clean Co(0001) surface, surface Co atom (bonded to 9 Co, and to Cl of the adsorbate; 0.1 Å above the adsorbate-free surface's top heavy atom; one of 6 alike) beside the adsorbed product of the step SiH2Cl* → SiH2* + Cl* (earlier: SiH2Cl2 dissociates at its bond to Cl), surface concentration Γ = 1.19 nm⁻² by r2SCAN ΔSCF on r2SCAN+rVV10 geometries (remark: its lab check passed, but had no case like this; its calibration, in a metal, may not carry over; the product may have lower forms; about the mean of a spin-split line) -> Co 2p3/2 core-level binding energy relative to EF (calibrated against one experimental peak) 778.31 eV